Simulation summary

When Cu2WS4 (I-42m) is calculated with r2SCAN+rVV10, the E<sub>vac</sub> − E<sub>CBM</sub> (monolayer) is 4.10 eV, the layer thickness z<sub>max</sub> − z<sub>min</sub> from atomic coordinates is 2.58 Å, the strain ε of the layer when freed from the bulk is 0.0 %, the bulk interlayer spacing is 5.06 Å and the minimum interatomic separation between neighbouring layers is 3.67 Å.